Calculated properties

bismuth interstitial in amorphous Ta50N32O18, initially placed in the largest voids and relaxed, averaged over sites; PBEsol on r²SCAN geometries (remark: not checked against measurements; a learned potential made the glass); heat of solution relative to bulk Bi: 1.63 eV
bare GaAs(111)A(2×2) slab, neutral O atom on As's site, A = 1.66 nm² per surface cell; rev-vdW-DF2//r²SCAN+rVV10 (remark: r2SCAN+rVV10 missed its lab check; includes a rearrangement of the surface); segregation energy L6 → L2 (3-fold), negative = favourable: -0.91 eV; E_seg, 6th → 4th layer (negative if favorable): 0.01 eV
F_O defect in a-In-Zn-O (In/Zn = 1/2), at an O site with original bond lengths of 1.92, 1.99 and 2.08 Å (Zn–O) and 2.10 Å (In–O); HSE06 (relaxed in HSE06) (remark: a learned potential made the glass; not checked against measurements; one site in one model); Fermi level, counted upwards from the conduction band minimum, at which the ion takes two electrons and parts into a neutral O vacancy and a distant ion (charge +1): 0.56 eV
the reaction SiCl4* → SiCl3* + Cl* on Si-terminated CoSi2(111) precovered with 1.3 iPr-amd per nm², 1.49 nm² cell, iPr-amd: N,N'-diisopropylacetamidinate; rev-vdW-DF2 (remark: this method missed its lab check on clean surfaces' barriers; the saddle is mainly another motion than the bond's breaking; the clean surface's cell may differ in width); change in apparent activation energy relative to the clean surface, both measured from the gas phase: -0.14 eV
amorphous In-Zn-O with In:Zn = 5:1, O atom (bonded to 3 In and 1 Zn; 2.97 Å from the defect) at an O vacancy (charge +2; the missing O was bonded to 4 In; nearest metals In at 2.2 Å, In at 2.2 Å, In at 2.4 Å, In at 2.4 Å and In at 3.0 Å); r2SCAN (remark: not checked against measurements; a learned potential made the glass; without the cell's charged background, about 0.2 eV higher per unit of positive charge; with the core hole its sign may differ); initial-state O 1s binding energy relative to the average for oxygen in the defect-free film: 0.21 eV; initial-state O 1s core-level binding energy shift relative to the same atom in the defect-free structure: 0.16 eV
gaseous Zr(OtBu), name: (tert-butoxo)zirconium; binary-encounter-Bethe (BEB) theory on G0W0 levels//ωB97X-D3(BJ) (remark: not checked against measurements); total ionization cross section at an incident electron energy of 50 eV: 19.9 Å²; total ionization cross section at an incident electron energy of 70 eV: 20.3 Å²; total ionization cross section at an incident electron energy of 100 eV: 19.3 Å²; total ionization cross section at an incident electron energy of 200 eV: 15.0 Å²; total ionization cross section at an incident electron energy of 500 eV: 8.66 Å²; total ionization cross section at an incident electron energy of 1000 eV: 5.22 Å²
pristine Co(0001) surface, reaction B2H6 → H* + B2H5* (dissociative adsorption), A = 0.84 nm² per surface cell; RPBE//r²SCAN+rVV10 (remark: not checked against measurements); adsorption energy prior to reaction, negative for binding: -0.15 eV; reaction energy relative to the separated reactants: -0.59 eV
gas-phase silylation reaction VOCl3 + SiHCl3 → VO(SiCl3)Cl2 + HCl; ωB97X-D3(BJ) (remark: a species has a lower, rearranged form); V–Si internuclear separation for the new bond in the first-listed product: 2.43 Å; V–Si Mayer bond order in the first product (new bond): 0.88; Hirshfeld stockholder charge on the first product's vanadium atom: 0.37 e
β-Si3N4(0001) with NH2 and NH coverages of 6.0 and 6.0 nm⁻², band of the symmetric N-H stretch of hydrogen-bonded NH2 bonded to Si (one mode per cell) at the reacting site after the step N-H* + RuCp2 → N-Ru(C5H5)* + CpH, in-plane cell area of 1.5 nm²; r²SCAN+rVV10 (remark: the product may have lower forms); mean internuclear distance r of the bonds taking part in the stretch: 1.014 Å; longitudinal Cartesian force constant between the bonded atoms: 40.3 eV/Å²; length of the H···C hydrogen bond: 2.39 Å
Re_4 on bare wz-ZnO(10-10), lowest-energy isomer identified, without surface reaction; HSE06+D3(BJ)//r²SCAN+rVV10 (remark: the same calculation in r2SCAN+rVV10 missed its lab check; rests on an intact structure that is metastable against reacting with the surface; the program warned about an electronic state); cluster binding energy per atom vs. separated adatoms on the surface (positive = bound): 2.26 eV; E_b/n relative to isolated gas-phase atoms (positive = bound): 4.23 eV; energy to split into supported clusters of 2 and 2 atoms: 3.01 eV
Ge(100)-(2×1), with one H on each dimer atom, C atom (in C4H10AlO; bonded to 3 H and C; one of 2 alike) of the adsorbed product of the step Ge-H* + AlMe2(OiPr) → Ge-AlMe(OiPr)* + CH4, coverage 0.78 per nm²; HSE06 ΔSCF on r²SCAN+rVV10 geometries (remark: its lab check passed, but had no case like this; the product may have lower forms); C 1s binding energy (referenced to the vacuum level of the adsorbate-free surface, calibrated to one measured line): 289.31 eV
HfO2 (Pca21), Sr on Hf's site, net spin 1 μB at charge -1 and 0 μB at charge -2; DD-r²SCAN (remark: one charge is never the lowest (negative U); from an extrapolated curve; such values missed their lab check); lattice relaxation energy in charge state -1, starting from the relaxed structure of charge state -2: 1.34 eV; Huang–Rhys S of the final charge state -1 after a vertical transition at the geometry of charge state -2: 39
intermediate in the aqueous cleavage of the Ta-N bond of TaO(OH)2-NHTaO(OH)2 (a cluster model of the oxidised surface of a nitride of Ta) by HF with H3O⁺, 3 further explicit waters, etchant at 1 mol/L, its parts already together, a path on which the metal first binds the new group; at this point: with the bond whole and a new group other than water on the metal; ωB97M-V/SMD//B3LYP-D4; Ta-N WBO (bond to leaving group): 0.48
CH2CHCH_ad on the RhAl(110) facet terminated by both Al and Rh and already bearing Al(CH3) at a surface density of 5.9 nm⁻², in-plane cell area 1.01 nm²; rev-vdW-DF2 (remark: the layer rearranges into a higher form than its reference, and a lower one may exist; an adsorbed state may be short-lived); closest C(ads)–Rh(surf) contact: 1.98 Å; d_max(C-H) within the adsorbate: 1.10 Å; r_max(C–C), adsorbate-internal bonds: 1.43 Å
a-HfO2/a-In3GaZn2O8 stack, Zn atom (bonded to 3 O at 1.86 to 1.92 Å; 1.3 Å from the defect's centre; 1.5 Å into the amorphous In3GaZn2O8 from the interface) at an O vacancy with added 2 H (charge +4; 0.3 Å into the amorphous In3GaZn2O8 from the interface) in a stack; HSE06 (remark: one small model of the interface; includes a wider rearrangement of the stack; the passivant doesn't stay bonded at the defect); net charge on Zn from ground-state IAO population analysis: 1.49 e
aluminium nitride, complex formed by an Y-on-Al substitution and a Ca-on-Al substitution (Y_{Al}–Ca_{Al}), charge +1, spin 1, about Cs symmetry, nucleus: N with 4 Al at 1.86 to 1.90 Å, 2.79 Å from the atom with the most spin, mean of 2 alike; r²SCAN on HSE06 geometries (remark: the sign means little, as η is near 1); quadrupolar coupling constant C_Q for nitrogen-14: 0.15 MHz